## MoB3 (R-3m)
r2SCAN results
C33: 431.8 GPa
C44: 254.4 GPa
Poisson's ratio (Voigt–Reuss–Hill average): 0.173
polycrystalline longitudinal elastic wave velocity vl: 10.07 km s⁻¹
transverse elastic wave velocity in the polycrystal: 6.334 km s⁻¹
ΘD (elastic): 991.9 K

## Ru₂ScSrGe₂ (P4mm, no. 99)
PBEsol results
C33: 61.08 GPa
C44: 22.32 GPa
ħω_p (directional average): 2.566 eV
ħω_p,ab: 2.605 eV
intraband plasma energy for polarisation parallel to the c axis: 2.486 eV
product of resistivity and electron mean free path, averaged over directions: 23.19 10⁻¹⁶ Ω m²

## HgZnCuBS₄ (I4̄, no. 82)
HSEsol results
C33: 116.8 GPa
C44: 52.55 GPa
frequency of the highest optical mode at Γ in the computed cell: 678.4 cm-1
Poisson's ratio (Voigt–Reuss–Hill average): 0.309
polycrystalline longitudinal elastic wave velocity vl: 5.168 km s⁻¹
transverse elastic wave velocity in the polycrystal: 2.715 km s⁻¹

## AgPtSrGe₂ (I4̄m2, no. 119)
PBEsol results
C33: 131.8 GPa
C44: 38.24 GPa
Poisson's ratio (Voigt–Reuss–Hill average): 0.326
polycrystalline longitudinal elastic wave velocity vl: 3.851 km s⁻¹
transverse elastic wave velocity in the polycrystal: 1.958 km s⁻¹
ΘD (elastic): 240.2 K